Simulation summary

compound	symmetry	case	method	result
Hf2Sn2C3O	R-3m	at 15 GPa	PET-OMAD-S (machine-learned potential)	Voigt–Reuss–Hill shear modulus 121.2 GPa; Hill-averaged Young's modulus 310.4 GPa; C11 437.2 GPa; C12 152.3 GPa; C13 146.1 GPa; C33 369.9 GPa
Sr2UZnO6	Fm-3m	-	r2SCAN	Voigt–Reuss–Hill shear modulus 50.90 GPa; Hill-averaged Young's modulus 135.1 GPa; C11 199.2 GPa; C12 95.32 GPa; C44 50.23 GPa
MgZn2Te3	Imm2	-	PET-MAD-S 1.6 (machine-learned potential)	Voigt–Reuss–Hill shear modulus 18.67 GPa; Hill-averaged Young's modulus 48.84 GPa; ν (Hill average) 0.308; longitudinal sound speed in the polycrystalline material 3.694 km/s; isotropic aggregate VS 1.944 km/s; Debye temperature from elastic wave velocities 208.0 K
ScCuZnAl	F-43m	-	MACE-MPA-0 (machine-learned potential)	Voigt–Reuss–Hill shear modulus 45.85 GPa; Hill-averaged Young's modulus 118.1 GPa; C11 131.7 GPa; C12 73.57 GPa; C44 62.26 GPa; ν (Hill average) 0.288
orthorhombic InVO4	-	-	PBEsol	Voigt–Reuss–Hill shear modulus 42.01 GPa; Hill-averaged Young's modulus 107.7 GPa; ν (Hill average) 0.281; longitudinal sound speed in the polycrystalline material 5.429 km/s; isotropic aggregate VS 2.994 km/s
ScY2AlGaN5	Cm	-	PET-OMat-S (machine-learned potential)	Voigt–Reuss–Hill shear modulus 42.54 GPa; Hill-averaged Young's modulus 114.4 GPa; ν (Hill average) 0.345; longitudinal sound speed in the polycrystalline material 6.289 km/s; isotropic aggregate VS 3.061 km/s; Debye temperature from elastic wave velocities 422.4 K
RhCuZn4	C2/m	-	PET-OMAD-S (machine-learned potential)	Voigt–Reuss–Hill shear modulus 39.68 GPa; Hill-averaged Young's modulus 108.2 GPa; ν (Hill average) 0.363; longitudinal sound speed in the polycrystalline material 4.502 km/s; isotropic aggregate VS 2.087 km/s; Debye temperature from elastic wave velocities 297.6 K
LiTaI6	C2/m	-	PET-OMat-S+D3(BJ) (machine-learned potential)	Voigt–Reuss–Hill shear modulus 10.32 GPa; Hill-averaged Young's modulus 24.21 GPa; ν (Hill average) 0.173